Task: estimate the r2SCAN result for the (301) surface of Mg8Ga [I4/mmm] (ending in Mg8Ga over Mg8Ga).
Answer: surface energy 0.60 J/m²

Task: estimate the r2SCAN with HSE06 band edges result for the Na_i defect in cubic sodium thioarsenite [P2_13, no. 198] (in the growth environment that most promotes this defect) (remark: further charges may be stable).
Answer: E_f(q = +1, EF = E_VBM) -0.19 eV and E_f(q = 0, EF = E_VBM) 1.99 eV

Task: estimate the r2SCAN+rVV10 with HSE06 band edges result for the Mg_In defect in tetragonal InCd2AgS4 [I-42m, no. 121].
Answer: acceptor ionization energy (0/−) 0.10 eV and Ec − ε(0/−) 1.66 eV

Q: What does r2SCAN+rVV10 with HSE06 band edges give for F on S's site in ZrS3 [P21/m] (site 2e at 0.74 0.25 0.45, in the growth that favours it most)?
A: The formation energy (EF = Eg/2) is 1.09 eV.

Q: What does HSE06 give for Cu on Hf's site in HfZrO4 [Cmmm]?
A: The zero-phonon line (ZPL) for hole capture at q = -3 is 3.67 eV, the relaxation energy for hole capture in charge state -3 is 1.10 eV, the mean energy of the phonons coupled to hole capture by a centre of charge -3 is 68 meV, the lower limit on the Huang–Rhys factor for hole capture by a center of charge -3 is 16.1, the classical barrier for nonradiative hole capture in charge state -3 is 1.49 eV and the free-to-bound emission peak (radiative hole capture, initial q = -3) is 2.56 eV.

Task: estimate the r2SCAN result for Ca on Al's site next to Y on Al's site in α-Al2O3 [R-3c].
Answer: Eb for Ca_Al^+ + Y_Al^+ → (Ca_Al-Y_Al)^2+ (energy cost of separating the pair) 0.06 eV, Eb for Ca_Al^+ + Y_Al^0 → (Ca_Al-Y_Al)^+ (energy cost of separating the pair) 0.23 eV, Eb for Ca_Al^0 + Y_Al^0 → (Ca_Al-Y_Al)^0 (energy cost of separating the pair) 0.29 eV and Eb for Ca_Al^- + Y_Al^0 → (Ca_Al-Y_Al)^- (energy cost of separating the pair) 0.09 eV

Task: estimate the r2SCAN result for the rhombohedral Ba7ZrB6O18 (10-11) surface [R-3, no. 148] (top layer Ba, then 2 O and, on the other side, top layer BO, then O).
Answer: average surface formation energy 0.76 J/m², energy of occupied surface states above the valence band maximum 0.52 eV and mean surface stress (fxx + fyy)/2 (tension positive) 0.2 N/m

Q: What does r2SCAN+rVV10 give for the rhombohedral GaCdSbS (11-20) surface [R3m, no. 160] (top layer GaCdSbS, then GaCdSbS, from the bulk band edges)?
A: The ionization potential (IP) is 4.87 eV.

Task: estimate the r2SCAN result for the V_N^0 defect in orthorhombic Sr2BN2Cl [Pnma, no. 62] (Wyckoff 4c, x = 0.29, y = 0.25, z = 0.2, nitrogen-rich).
Answer: formation energy before relaxation 4.41 eV and total moment difference (final − initial) 1 μB

Task: estimate the r2SCAN with HSE06 band edges result for Tm on Ag's site in beta-AgVO3 [Cm] (site 2a at 0.3 0 0.91) (remark: further charges may be stable).
Answer: number of unpaired electrons outside 4f shells in charge state +2 0.00, number of unpaired electrons outside 4f shells in charge state +1 1 and number of unpaired electrons outside 4f shells in charge state 0 2

Q: What does r2SCAN with HSE06 band edges give for the Ce_i defect in ceria (cerium(IV) oxide) [Fm-3m, no. 225] (remark: further charges may be stable)?
A: The unpaired-spin count for q = +4 is 0.00, the unpaired-spin count for q = +3 is 1 and the unpaired-spin count for q = +2 is 2.

Q: What does r2SCAN give for the cubic ordered Ga0.875Al0.125P (110) surface [F-43m, no. 216] (top layer Ga3AlP4, then Ga4P4, from the bulk band edges)?
A: The electron affinity is 3.70 eV.

Q: What does HSE06 give for the dolomite-type SrSnB2O6 (01-12) surface [R-3, no. 148] (top layer half a layer of O, then B, O, half a layer of O and SrSn, from the bulk band edges)?
A: The electron affinity is 2.88 eV.

Q: What does r2SCAN give for the orthorhombic Mo9Se11 (110) surface [Cmcm, no. 63] (top layer Se (out of MoSe3), then Se, 2 Mo, MoSe2 (out of MoSe3) and Mo)?
A: The Δz of surface Se (positive away from the slab center) is -0.03 Å.

Q: What does r2SCAN+rVV10 give for a random alloy of In0.489Al0.511Sb [F-43m]?
A: The mixing energy is 6.4 meV/atom, the regular solution parameter Ω is 0.051 eV per shared site, the density is 5.02 g/cc and the deviation from Vegard's law, (V − V_Vegard)/V_Vegard is -0.3 %.

Task: estimate the r2SCAN result for AgPO3 [P21/c].
Answer: computed smallest direct gap 2.47 eV